compound & case & functional & remark & result \\
\hline
reaction Mo(acac)* + O* → Mo* + CH3C(O)2CHC(CH3)O* on Mo(110) & acac: acetylacetonate & optB88-vdW//rev-vdW-DF2 & the same calculation in rev-vdW-DF2 missed its lab check; only an estimate, as no saddle converged & activation barrier from the separately adsorbed reactants 1.28 eV \\
an isolated pair of neutral K and Lu atoms & lowest electronic state found, head-on collision, by centre-of-mass energy & scalar-relativistic MP2 & not checked against measurements & distance of closest approach (at 1 eV) 2.773 Å; distance of closest approach (at 3 eV) 2.215 Å; distance of closest approach (at 10 eV) 1.737 Å; distance of closest approach (at 30 eV) 1.404 Å; distance of closest approach (at 100 eV) 1.077 Å; distance of closest approach (at 300 eV) 0.830 Å \\